Simulation summary

Li2TiS3 (R-3) | HSE06, of the electrons alone, at long wavelengths | refr. index: 2.860 | birefringence magnitude: 0.471
ZnGe5As2 (P-4m2) | r²SCANh | net magnetization: 0.00 Bohr magnetons per atom